Simulation summary

crystal & system & functional & remark & ⁷¹Ga quadrupolar coupling constant C_Q [MHz] \\
\hline
amorphous InGaZnO4 of low density (4.75 g/cm³) & Ga atom (bonded to 4 O at 1.81 to 1.90 Å) (the higher in coupling of 2 such), defect-free, quenched sample 1 & r2SCAN with semicore states & such values missed their lab check; a learned potential made the glass; the sign means little, as η is near 1 & 19.3 \\